## TiGeSi in F222
PBE results
lattice parameter a: 4.935 angstrom
b: 8.471 angstrom
c-axis lattice parameter: 8.700 angstrom
calculated density: 5.428 g/cm^3
average distance from each atom to its closest neighbor: 2.596 angstrom
shortest Si–neighbor distance in the first coordination shell: 2.594 angstrom

## hexagonal TaSnS<sub>2</sub> in No. 194, (0001) in-plane biaxial strain of +1%
r²SCAN results
lattice parameter a: 3.360 angstrom
c-axis lattice parameter: 17.46 angstrom
calculated density: 7.078 g/cm^3
average distance from each atom to its closest neighbor: 2.564 angstrom
shortest S–neighbor distance in the first coordination shell: 2.477 angstrom
longest S–neighbour distance in the first coordination sphere: 2.477 angstrom
lab value: unstrained TaSnS2 (P63/mmc): a = 3.28 Å (powder, X-ray diffraction); unstrained TaSnS2 (P63/mmc): density = 7.31 g/cm³ (density from cell, neutron powder diffraction)